Simulation summary

With PBEsol, we obtain for potassium hexafluoroantimonate (space group Fm-3m) an ε_s of 3.2. With PBEsol, we obtain for Al3P2As (space group P3m1) (at 2 GPa) an ε_s of 10.7.